Computed values

According to PBEsol ΔSCF on r2SCAN+rVV10 geometries, a surface Ni atom (bonded to 4 Si, and to Mo of the adsorbate; 0.1 Å above the adsorbate-free surface's top heavy atom) beside reacted Mo(CO)6 (split into C5MoO5 (on Ni and Si) and CO (on Ni)) on clean NiSi(010) (Pnma setting, b the shortest axis) (adsorption density 0.89 nm⁻²) (remark: its lab check passed, but had no case like this; the thin slab distorts; the surface is metastable, as it has a lower form; its calibration, in a metal, may not carry over; other products may be lower) has a Ni 2p3/2 BE (vs. EF, one-point calibration to experiment) of 852.90 eV.
At the PBEsol ΔSCF on r2SCAN+rVV10 geometries level, a surface Ni atom (bonded to H, 6 Al and 4 Ni; 0.2 Å below the adsorbate-free surface's top heavy atom; one of 3 alike) beside reacted trisilylamine (split into H7NSi3 (on Al and Ni) and 2 × H (on Ni)) on clean NiAl(110) slab (adsorption density 1.08 nm⁻²) (remark: its lab check passed, but had no case like this; other products may be lower) shows a Ni 2p3/2 BE (vs. EF, one-point calibration to experiment) of 852.81 eV and a binding energy offset of the nickel 2p3/2 photoemission peak from the substrate's own peak of -0.06 eV.